Computed values

polar orthorhombic (Pca21) ZrO₂ with Y on 6.25% of the cation sites and Ta on 6.25% of the cation sites (biaxially strained (+2%) (001) film, single Zr₂₈Y₂Ta₂O₆₄ SQS, coherent polarization reversal, O-crossing path through Pbcm (cation planes traversed)) was studied in HSE06 on r2SCAN+rVV10 geometries, where its computed energy band gap (at the transition state) equals 5.0 eV.
Within r2SCAN+rVV10, polar orthorhombic (Pca21) ZrO₂ with Ga on 12.5% of the cation sites and Ta on 12.5% of the cation sites (zero pressure, one Zr₂₄Ga₄Ta₄O₆₄ SQS) (remark: not checked against measurements) is found to have a computed energy band gap (counting any defect levels) of 4.0 eV.
m-Hf₀.₅Zr₀.₅O₂ (space group P21/c) with substitutional Gd at 12.5% and Ge at 6.25% of cation sites plus charge-compensating vacancies at 3.12% of O sites (zero pressure, one Hf₁₃Zr₁₃Gd₄Ge₂O₆₂ SQS) was studied in HSE06 on r2SCAN+rVV10 geometries (remark: not checked against measurements; 4f levels left out), where its computed energy band gap (counting any defect levels) equals 5.2 eV.
Within DFT-LDA, Al-doped rutile TiO₂ with 2 Al replacing Ti and 1 O vacancy per 8 formula units (lowest arrangement found, (101) film strained 50% of the way to the lattice of SnO2, space group P1) (remark: not checked against measurements) is found to have a computed energy band gap of 2.1 eV.
Within rev-vdW-DF2 with spin-orbit coupling, AbA-BcB-AbA-BcB-AbA-stacked 5-layer WS₂ (bottom-up stacking notation, uppercase anions) (remark: not checked against measurements) is found to have a computed energy band gap of 1.0 eV.
charge-compensated Y/Sc co-doped polar orthorhombic ZrO₂ (Pca2_1) with Y on 6.25% and Sc on 6.25% of cation sites and vacancies on 3.12% of O sites (zero pressure, one Zr₂₈Y₂Sc₂O₆₂ SQS) was studied in r2SCAN+rVV10 (remark: not checked against measurements; a more distorted form of the stress-free polar phase is lower), where its computed energy band gap (counting any defect levels) equals 4.0 eV.
Within HSE06 on r2SCAN+rVV10 geometries, monoclinic (P21/c) Hf0.5Zr0.5O2 with Mg on 3.12% of the cation sites and compensating vacancies on 1.56% of the O sites (clamped to the polar phase's (001) plane at -1% biaxial strain, in its own lowest orientation, one quasi-random Zr16Hf15MgO63 cell) (remark: not checked against measurements) is found to have a computed energy band gap (counting any defect levels) of 5.5 eV.
Within HSE06 on r2SCAN+rVV10 geometries, Pca2₁ HfO₂ ((001) thin film under -1% biaxial strain) (remark: not checked against measurements) is found to have a computed energy band gap of 6.2 eV.